Computed values

crystal  system  theory  remark  activation energy E_a from the lowest-energy pre-reaction state at the bond [eV]
glassy Sc2O3  reaction Sc-O + H2O → Sc-OH + H-O of one molecule with one Sc-O bond, attack at the Sc of one ScO7 unit, on a typical 2.31 Å bond whose leaving O is shared by 4 Sc at 90°, 100° and 132° to it  PBE0-D3(BJ) on r²SCAN+rVV10 geometries  barely checked against measurements; a learned potential made the glass; other bonds change too; probably about 0.2 eV too low, to judge by coupled cluster on molecules; the search is unsure in glasses with a metal; includes the molecule's move from another atom, where it may react more easily; a higher saddle may lie on the way  0.82